Calculated properties

akimotoite (MgSiO3) (R-3), +1.5% biaxial strain in the (11-20) plane by DFT-HSE06 -> calculated minimum vertical band gap 7.988 eV, median optical transition energy E_med 15.37 eV, strain energy per atom 4.819 meV/atom, mean in-plane normal stress in the tension-positive convention 6.166 GPa [experimental value: unstrained MgSiO3 (enstatite, Pbca): band gap 8.8 eV (300 K, normal-incidence specular reflectance)]
BiIn2Pd4Zr4Sb (I-4, tetragonal), +1% isotropic strain within the (001) plane by DFT-HSE06 -> calculated minimum vertical band gap 0.602 eV, strain energy per atom 2.387 meV/atom, mean in-plane normal stress in the tension-positive convention 1.915 GPa